DFT results

r2SCAN, an upper bound gives rhombohedral Cs₂Zr(BO₃)₂ (#166) a ferroelectric double-well depth of 0.0 meV/atom and a ferroelectric switching barrier of 0.0 meV/atom.
r2SCAN, an upper bound gives Ba2BiSbO6 (R-3) a ferroelectric double-well depth of 0.0 meV/atom and a ferroelectric switching barrier of 0.0 meV/atom.